Computed values

compound	symmetry	theory	result
Ag2BaS4Sn	I222	DFT (r2SCAN)	electronic part of the relative permittivity (εel) 5.96; ionic dielectric constant 6.08; refractive index n 2.44; Δn 0.222; below-bandgap Fresnel reflectance 0.175; electronic polarizability αe 30.2 Å³ per formula unit
Bi2MgO4	C2/m	DFT (r2SCAN)	electronic part of the relative permittivity (εel) 4.85; ionic dielectric constant 22.7; refractive index n 2.20; Δn 0.332; below-bandgap Fresnel reflectance 0.141; electronic polarizability αe 14.1 Å³ per formula unit
Zn(NH3)CO3	Pna21	hybrid DFT (HSE06)	electronic part of the relative permittivity (εel) 2.37; refractive index n 1.54; Δn 0.081; below-bandgap Fresnel reflectance 0.045; electronic polarizability αe 6.83 Å³ per formula unit
BRbS2	R-3c	r2SCAN and r2SCAN+rVV10	electronic part of the relative permittivity (εel) 3.32; ionic dielectric constant 2.42; refractive index n 1.82; Δn 0.332; below-bandgap Fresnel reflectance 0.085; electronic polarizability αe 11.0 Å³ per formula unit
BiNb3O9	P21/m	hybrid DFT (HSE06)	electronic part of the relative permittivity (εel) 5.76; refractive index n 2.40; Δn 0.149; below-bandgap Fresnel reflectance 0.170; electronic polarizability αe 24.5 Å³ per formula unit
C2Mg	P42/mnm	hybrid DFT (HSE06)	electronic part of the relative permittivity (εel) 3.83; refractive index n 1.96; Δn 0.146; below-bandgap Fresnel reflectance 0.105; electronic polarizability αe 4.43 Å³ per formula unit
CrLaOS2	Pnma	r2SCAN and PBEsol+U	electronic part of the relative permittivity (εel) 9.04; ionic dielectric constant 10.6; refractive index n 3.01; Δn 0.476; below-bandgap Fresnel reflectance 0.251; electronic polarizability αe 15.4 Å³ per formula unit
CdMgSe2	R3m	hybrid DFT (HSE06)	electronic part of the relative permittivity (εel) 5.05; refractive index n 2.25; Δn 0.010; below-bandgap Fresnel reflectance 0.148; electronic polarizability αe 14.9 Å³ per formula unit